TlHgRhI6 [P312] by DFT (PBEsol) => atomic volume 37.6 Å3/atom
tetragonal Rb2In2PbSn intermetallic [P4mm, tetragonal], strained +1.8% in shear between [001] and [110] by HISS => theoretical VBM–CBM gap 0.00 eV
anti-B-sesquioxide-type Mg3N2 by hybrid DFT (HSE06) => ΔEf -0.69 eV atom⁻¹ [measured: Mg3N2 (Ia-3): formation enthalpy = -110.7 kcal/mol (from heat of explosion of lead azide-metal powder mixtures, explosion calorimetry)]
Sc2AlN3 [P-3m1], -0.5% biaxial strain in the (0001) plane by DFT (r2SCAN) => E_strain 1.019 meV per atom, direction-averaged in-plane stress σip (positive for tension) -2.810 GPa
trigonal ordered SnW0.5Mo0.5Se4 [P3m1, trigonal] by r2SCAN+rVV10 (remark: without LO-TO splitting) => ω_max(Γ) 324 cm⁻¹
tetragonal KRb3Sr4Bi3As [I4mm, tetragonal] by DFT (PBEsol) (remark: doubtful) => mean electronic dielectric constant ε∞ 6.931, static refractive index n(0) averaged over directions 2.633
tetragonal Sc2YAlN4 (scandium yttrium aluminum nitride) [P4mm, tetragonal] by DFT (r2SCAN) => lowest zone-center optical phonon frequency (negative if imaginary) -220.8 cm⁻¹
ZnSnF6 [R-3] by hybrid DFT (HSE06) => ΔEf -2.18 eV atom⁻¹
InAl5P4Bi2 [P3m1] by DFT (r2SCAN) => ΔEf -0.33 eV atom⁻¹
tetragonal CoNi2 intermetallic [I4/mmm, tetragonal] by SevenNet-0 (machine-learned potential) => ΔEf 0.05 eV atom⁻¹
rhombohedral Pb3CdS2Se2 [R3m, rhombohedral], uniaxially strained by -4.5% along [11-20], zero transverse strain by PET-OMAD-S (machine-learned potential) (remark: without LO-TO splitting) => ω_max(Γ) 237 cm⁻¹
cubic BaRaCaSeO6 [F-43m, cubic] by vdW-DF2 => K0 99 GPa
cubic In2Si2O7 [Fd-3m, cubic] by MACE-MPA-0 (machine-learned potential) => ΔEf -2.29 eV atom⁻¹
HfPtAgCu [I-4m2], on the lattice of HfPtPdCu by hybrid DFT (HSE06) => theoretical VBM–CBM gap 0.00 eV
monoclinic TiSnSe4 (titanium tin selenide) [C2/m, monoclinic], biaxially strained by -1.2% in the (100) plane by rVV10 => density of states within about 0.2 eV of the Fermi energy 0.380 states/eV per atom, E_strain 1.601 meV per atom, direction-averaged in-plane stress σip (positive for tension) -0.930 GPa
BaCu3O4 [Cmmm], +3% uniaxial strain along [001] by hybrid DFT (HSE06) (remark: doubtful) => theoretical VBM–CBM gap 2.64 eV
tetragonal La4SnSe3 (lanthanum tin selenide) [I4/mmm, tetragonal], uniaxial strain ∥ [100]: +0.8% by DFT (LDA) => density of states within about 0.2 eV of the Fermi energy 0.407 states/eV per atom
CdAg [I41/amd], on the lattice of AuAg by DFT (r2SCAN) => phonon contribution to the basal-plane electrical resistivity at 300 K 3.166 micro-ohm cm, phonon resistivity ρph parallel to c at T = 300 K 3.413 micro-ohm cm, electron-phonon coupling constant λ 0.255, electron mean free path at 300 K 27.86 nm [measured: unstrained CdAg (Pm-3m): resistivity = 6.6 μΩ cm (298 K)]
SrInGaSnO6 [R3] by DFT (PBEsol) (remark: without LO-TO splitting) => ω_max(Γ) 638 cm⁻¹
Ga2TeS [R3m] by rev-vdW-DF2 (remark: without LO-TO splitting) => ω_max(Γ) 294 cm⁻¹
La3AuGa2 [P4/mmm], -0.75% biaxial strain in the (001) plane by PET-OMat-S (machine-learned potential) => E_strain 0.532 meV per atom, direction-averaged in-plane stress σip (positive for tension) -0.434 GPa
cubic Mn3Rh intermetallic [Pm-3m, cubic], +2.25% biaxial (001) strain at constant perpendicular cell length by DFT (r2SCAN) (remark: doubtful: the cells may be in different spin or electronic states, so their differences needn't come from the stated change; without LO-TO splitting) => ω_max(Γ) 368 cm⁻¹
tetragonal Ta2Pb intermetallic [I4/mmm, tetragonal], biaxially strained by -1.2% in the (110) plane by PBEsol+SOC => density of states within about 0.2 eV of the Fermi energy 0.424 states/eV per atom, mean magnitude of the group velocity on the Fermi surface 4.554 10⁵ m/s
cubic MoPt3 intermetallic [Pm-3m, cubic], fixed CrPt3 cell by LAK => density of states within about 0.2 eV of the Fermi energy 0.695 states/eV per atom, mean magnitude of the group velocity on the Fermi surface 4.180 10⁵ m/s, electron spin polarization in an energy window around EF 63.80 %, largest atomic spin magnetic moment 1.862 Bohr magnetons
Co4AlIn2Ge [Pmmm] by DFT (PBEsol) => magnetic moment per atom 0.23 μ_B/atom
hexagonal ScTi5 intermetallic [P-62m, hexagonal], fixed ScZr5 cell by DFT (r2SCAN) => lowest zone-center optical phonon frequency (negative if imaginary) -93.85 cm⁻¹
Cu3Ge [Pm-3m] by DFT (PBEsol) => electron-phonon coupling constant λ 0.319, electron mean free path at 300 K 12.89 nm
CoAsO4 [C2/m], at 4 GPa by r2SCAN+D3(BJ) => lowest zone-center optical phonon frequency (negative if imaginary) 242.2 cm⁻¹
Si2C3 [C2/m] by WC (remark: doubtful: it includes the strain energy of another functional's geometry) => ΔEf 0.60 eV atom⁻¹
tetragonal Ba2SrMg intermetallic [P4/mmm, tetragonal], fixed Ba2SrZn cell by DFT (PBEsol) => bulk resistivity at room temperature 84.9 micro-ohm cm
trigonal CaBi2O6 (calcium bismuth oxide) [P-31m, trigonal] by DFT (PBEsol) (remark: without LO-TO splitting) => ω_max(Γ) 559 cm⁻¹
MgY2SiO6 [R-3] by DFT (r2SCAN) => cell parameter a 5.306 angstrom, lattice parameter c 12.61 angstrom, density 5.283 g cm⁻³, mean nearest-neighbor separation 1.901 angstrom